We ran rev-vdW-DF2 on AuS₂Cl in C222₁ (remark: without LO-TO splitting) and found that its highest phonon wavenumber at q = 0 (without LO–TO splitting) is 612 cm^-1.
When LiAu₅ in P6̄2m is calculated with PBEsol (remark: without LO-TO splitting), the highest phonon wavenumber at q = 0 (without LO–TO splitting) is 304 cm^-1.
We ran MACE-MPA-0 (machine-learned potential) on Sn₂MoZrS₈ in C2/m (remark: without LO-TO splitting) and found that its highest phonon wavenumber at q = 0 (without LO–TO splitting) is 312 cm^-1.
When Sn₄Co₂Pd in C2/m is calculated with PBEsol (remark: without LO-TO splitting), the highest phonon wavenumber at q = 0 (without LO–TO splitting) is 242 cm^-1.